Calculated properties

CMn₂ in No. 164 (at the lattice parameters of CV₂) was studied in mBEEF, where its net spin moment equals 1.80 μB/atom. MgGeN2 in I-42d was studied in DFT (LDA), where its atomic volume equals 11.5 Å³ per atom. In₂GaAs₂Bi in No. 8 was studied in rSCAN, where its density of states within about 0.2 eV of the Fermi energy equals 0.026 states/eV per atom. TiAu₃ in No. 139 was studied in MACE-MPA-0 (machine-learned potential), where its ΔEf equals -0.27 eV atom⁻¹. Within DFT (PBEsol), CdTlN₃O₆ in No. 146 (remark: without LO-TO splitting) is found to have an ω_max(Γ) of 1341 1/cm. LaCuAuAg in No. 160 was studied in DFT (LDA), where its density of states within about 0.2 eV of the Fermi energy equals 0.602 states/eV per atom and its average vF equals 4.797 10⁵ m/s. BaCuAgVS₄ in No. 5 was studied in PET-OMat-S (machine-learned potential) (remark: doubtful: the cell and its end members may not have kept one structure), where its BaAg₂VS₄–BaCu₂VS₄ mixing energy (I222 endmembers as reference) equals -0.173 meV atom⁻¹. Within HSE03, In₄NP₂Sb in No. 115 is found to have a C33 of 89.00 GPa, a C44 of 37.94 GPa, a VRH Poisson's ratio of 0.304, a hardness (Vickers, empirical estimate) of 4.778 GPa, an aggregate compressional wave velocity VP of 4.515 km/s and a polycrystalline transverse sound velocity of 2.394 km/s.